Simulation summary

[GGA-PBEsol] α-cristobalite SiO₂(101) surface with 4.9 single silanol groups per nm², band of the O-H stretch of weakly hydrogen-bonded OH bonded to Si (the lower in wavenumber of 2 such; one mode per cell) at the reacting site before the step O-HfCl3* + glycol → O-HfCl2(OCH2CH2OH)* + HCl (earlier: HfCl4 binds at O-H and loses Cl as HCl), 1.6 nm² surface cell (remark: such values missed their lab check in r2SCAN+rVV10): harmonic wavenumber = 3496 cm-1